crystal  space group  functional  result  expt.
B2O3 (diboron trioxide)  Cmcm, no. 63  DFT-r2SCAN  B_0 51 GPa  B2O3 (amorphous, glass): bulk modulus = 14.2 GPa (ultrasonic)
CdSiN2  Pna2_1, no. 33  HSE06+D3  volume per atom 11.5 A^3/atom  -